{"compound": "Ca1 O12 Pb3 Zr4", "space_group": "No. 1", "system": "neutral point defect V_Zr (site 2 of 4), 40-atom supercell, elemental reference states", "method": "PBEsol", "ΔEf [eV]": 12.89}
{"compound": "Cr1 In1 O2", "space_group": "No. 166", "system": "(11-20) surface, thickness t = 9.0 Å", "method": "PBEsol", "work function [eV]": 4.06}